Calculated properties

Q: What does HSE06 give for RaMg2FeH8 (P-3m1)?
A: The calculated least direct gap is 3.56 eV.

Task: estimate the r2SCAN result for EuRhAs (I4_1md, no. 109).
Answer: density 8.48 g/cm³, cohesive energy 4.55 eV/atom and states at Fermi level 1.00 per eV per atom

Q: What does an optimally tuned hybrid (PBE-based, with a spin-orbit correction) give for Li4Br3Cl (I-42m, no. 121)?
A: The calculated excess of the least direct gap over the band gap, by the optimally tuned hybrid is 0.00 eV.

Q: What does r2SCAN give for Zr3MoO8 (I-42m, no. 121) (spin-paired calculation)?
A: The density is 6.18 g/cm³, the cohesive energy is 6.95 eV/atom and the states at Fermi level is 0.85 per eV per atom.

Q: What does a learned potential, which relaxed it where DFT didn't give for HfPt2Cu (P4/mmm, no. 123)?
A: The volume, as a learned potential alone relaxes it is 15.33 Å³ per atom, the formation energy, as a learned potential alone relaxes it is -0.753 eV per atom and the energy above rivals, as a learned potential alone relaxes it is 144 meV per atom.

Task: estimate the HSE06 result for Ba2MgUO6 (Fm-3m, no. 225).
Answer: calculated least direct gap 4.05 eV and density 7.16 g/cm³

Task: estimate the HSE06 with spin-orbit coupling result for SrGaGeH (P3m1, no. 156).
Answer: excess of the least direct gap over the band gap by HSE06 with spin-orbit coupling 0.28 eV and narrowing of HSE06's band gap by spin-orbit coupling 0.09 eV

Task: estimate the r²SCAN+D4 result for C6H6O4N2S (Cc, no. 9).
Answer: formation energy -0.24 eV per atom

Q: What does derived from G0W0 from HSE06 give for half-Heusler LiCaAs (F-43m, no. 216) (start: HSE06)?
A: The widening of HSE06's gap by G0W0 is 0.66 eV.

Task: estimate the r2SCAN result for Lu2MgBi3 (P6_3/mcm, no. 193).
Answer: magnetic moment 0.00 μB per atom

Task: estimate the r²SCAN+rVV10 result for Pb2MnReO6 (R3m, no. 160).
Answer: formation energy -1.64 eV per atom

Task: estimate the r²SCAN+U result for Na3Li5Fe4O12 (C2, no. 5) (remark: the magnetic order is undecided).
Answer: largest atomic moment 3.96 μB, magnetisation 0.21 T and lead of parallel spins over the best other order -5 meV per magnetic atom

Q: What does PBE give for HgF2 (I4_1/amd, no. 141)?
A: The density is 5.61 g/cm³, the energy above competing phases is 21 meV/atom and the cohesive energy is 2.22 eV/atom.
Experiment gives HgF2 (Fm-3m) a cohesive energy of 2.25 eV per atom (heats of formation).

Task: estimate the PBE result for Ni5Al3Si2 (I4/m, no. 87).
Answer: shear modulus 56.4 GPa and Young's modulus 153 GPa

Task: estimate the HSE06 result for AgInP2Se6 (P-31c, no. 163).
Answer: calculated least direct gap 1.58 eV

Task: estimate the r2SCAN result for LuNpN2 (P4/nmm, no. 129).
Answer: shear modulus 105 GPa and Young's modulus 263 GPa